Computed values

| Formula | Symmetry | System | Theory | Result |
|---|---|---|---|---|
| BaPdGeSi2 | I4mm | As substituting for Ge, 1 in 5 | DFT-PBEsol | near-Fermi-level density of states (DOS, window half-width ≈ 0.4 eV) 0.327 states/eV per atom |
| Mo2C | P-31m | Mg substituting for Mo, 1 in 18 | DFT-HSE06 | near-Fermi-level density of states (DOS, window half-width ≈ 0.4 eV) 0.429 states/eV per atom |
| intermetallic Mg3Y4Ir | P4/mmm | neutral Ir vacancy (V(Ir)), periodic cell with 32 atoms | EV93 | near-Fermi-level density of states (DOS, window half-width ≈ 0.4 eV) 0.896 states/eV per atom |
| intermetallic CoPd5Cu6Sn4 | Fmmm | - | DFT-PBEsol | near-Fermi-level density of states (DOS, window half-width ≈ 0.4 eV) 0.509 states/eV per atom; spin polarisation of the electronic states near the Fermi level -16.41 %; highest phonon frequency at q = 0 for the cell used in the calculation 227.0 cm⁻¹; maximum site-projected spin moment 1.087 μB; enthalpy of mixing ΔH_mix from the Pmmm end members Co3Cu3Sn2 and Pd3Cu3Sn2 13.38 meV atom⁻¹ |
| Hf2PdH2 (hafnium palladium hydride) | I4/mmm | - | v2-sregTM | near-Fermi-level density of states (DOS, window half-width ≈ 0.4 eV) 0.601 states/eV per atom |
| Mo10Zr10B2C13 | P1 | middle one of the dopant pairs | DFT-HSE06 | near-Fermi-level density of states (DOS, window half-width ≈ 0.4 eV) 0.370 states/eV per atom |
| intermetallic Ca5In2 | C2/c | neutral In vacancy (V(In)), periodic cell with 28 atoms | DFT-r2SCAN | near-Fermi-level density of states (DOS, window half-width ≈ 0.4 eV) 0.564 states/eV per atom |
| intermetallic Co3CuAl3 | R3m | substitutional Hg on the Al site (Hg(Al)) (next to 6 Al and 6 Co), 8.33% Hg substitution | DFT-PBEsol | near-Fermi-level density of states (DOS, window half-width ≈ 0.4 eV) 0.763 states/eV per atom; spin polarisation of the electronic states near the Fermi level -37.94 %; maximum site-projected spin moment 1.731 μB |
| intermetallic Au5Sn | R32 | substitutional Hf on the Au site (Hf(Au)) (next to 10 Au and 2 Sn), 1 in every 20 substituted | DFT-r2SCAN | near-Fermi-level density of states (DOS, window half-width ≈ 0.4 eV) 0.323 states/eV per atom |
| Ni13Au3 | Amm2 | Pt substituting for Au (next to 2 Au and 10 Ni), 1 in 6 | DFT (LDA) | near-Fermi-level density of states (DOS, window half-width ≈ 0.4 eV) 1.546 states/eV per atom; net spin magnetisation per cell 15.5 μB; maximum site-projected spin moment 0.643 μB |
| Ti2NbRu6Al3 | P-3m1 | - | BEEF-vdW | near-Fermi-level density of states (DOS, window half-width ≈ 0.4 eV) 0.722 states/eV per atom |
| SrAgCu2Sb2 (strontium silver copper antimonide) | P-3m1 | substitutional K on the Sr site (K(Sr)), 1 in every 4 substituted | SG4 | near-Fermi-level density of states (DOS, window half-width ≈ 0.4 eV) 0.389 states/eV per atom |
| intermetallic Nb2Ga | I4/mmm | - | DFT-PBEsol | near-Fermi-level density of states (DOS, window half-width ≈ 0.4 eV) 0.857 states/eV per atom |
| La2PtAuZn4 | Amm2 | Cu substituting for Pt, 1 in 4 | DFT-r2SCAN | near-Fermi-level density of states (DOS, window half-width ≈ 0.4 eV) 0.533 states/eV per atom |
| TaW2MoP4 (tantalum tungsten molybdenum phosphide) | P3m1 | substitutional Sb on the P site (Sb(P)) (next to 3 Mo and 3 W), 1 in every 16 substituted | DFT-HSE06 | near-Fermi-level density of states (DOS, window half-width ≈ 0.4 eV) 0.335 states/eV per atom |
| intermetallic Co2PtCu2Al3 | Pmm2 | - | MGGAC | near-Fermi-level density of states (DOS, window half-width ≈ 0.4 eV) 0.423 states/eV per atom |
| intermetallic Mg7Sn | I4/mmm | - | TPSS | near-Fermi-level density of states (DOS, window half-width ≈ 0.4 eV) 0.393 states/eV per atom |
| intermetallic Sc3Cu2Al7 | C2/m | substitutional Sn on the Al site (Sn(Al)) (6-fold site), 1 in every 21 substituted | HISS | near-Fermi-level density of states (DOS, window half-width ≈ 0.4 eV) 0.287 states/eV per atom |
| intermetallic CaMg4Pd2 | P42/mnm | - | DFT (LDA) | near-Fermi-level density of states (DOS, window half-width ≈ 0.4 eV) 0.432 states/eV per atom |
| W2VCN2 | P-6m2 | - | optB88-vdW | near-Fermi-level density of states (DOS, window half-width ≈ 0.4 eV) 0.368 states/eV per atom |
| WAl12 | Im-3 | Li substituting for Al, 1 in 48 | r2SCAN+SOC | near-Fermi-level density of states (DOS, window half-width ≈ 0.4 eV) 0.350 states/eV per atom |
| CaPdCuGa | R3m | neutral Pd-on-Ca antisite, 32-atom cell | DFT-HSE06 | near-Fermi-level density of states (DOS, window half-width ≈ 0.4 eV) 0.337 states/eV per atom |
| NbWV2S8 | P3m1 | - | vdW-DF-C09 | near-Fermi-level density of states (DOS, window half-width ≈ 0.4 eV) 0.495 states/eV per atom; spin polarisation of the electronic states near the Fermi level -7.38 %; maximum site-projected spin moment 0.641 μB |
| Mo3VSe8 | Pmm2 | neutral Mo vacancy (site 3 of 3), 24-atom cell | vdW-DF-cx | near-Fermi-level density of states (DOS, window half-width ≈ 0.4 eV) 0.663 states/eV per atom |